Calculated properties

a mean-field microkinetic model on optB88-vdW//rev-vdW-DF2 (worse than guessing on published processes) predicts that thermal ALD of HfSi on Si-terminated HfSi(210) (axes b < c < a) from Hf(CH3)2Cp2, then SiH2Cl2 (doses: 10 Pa for 2 s then 100 Pa for 10 s, with 5 s purges) (remark: this model missed its lab check; the model has no sink for the precursor's carbon, so any that stays limits growth; no growth of HfSi, with solid SiC favoured; that may be false, as this functional puts deposition too far uphill) has a net Hf growth per cycle (400 °C) of 0.00 atoms/nm² and a net Si growth per cycle (400 °C) of 0.00 atoms/nm².